DFT results

[r2SCAN+D3(BJ)-ATM] Zr8Zn3CdO2 (space group P1, triclinic) (remark: doubtful: it includes the strain energy of another functional's geometry): energy of mixing ΔE_mix (reference states: Zr4Zn2O and Zr4Cd2O, both in space group C2/m) = 13.81 meV per atom